r²SCAN run on amorphous oxide of In and Zn in the atomic ratio 1:2, O atom (bonded to 1 In and 3 Zn; 3.37 Å from the defect) at an O vacancy (charge +2; the missing O was bonded to 1 In and 3 Zn; nearest metals Zn at 2.0 Å, Zn at 2.1 Å, Zn at 2.5 Å, In at 2.8 Å and In at 2.9 Å) (remark: not checked against measurements; a learned potential made the glass; includes a lasting rearrangement of the glass; without the cell's charged background, about 0.2 eV higher per unit of positive charge; with the core hole its sign may differ) finished: O 1s binding energy shift in the initial-state approximation, relative to the O mean in the pristine film = 0.40 eV, initial-state oxygen 1s core-electron binding energy minus that of the same atom without the defect = -0.06 eV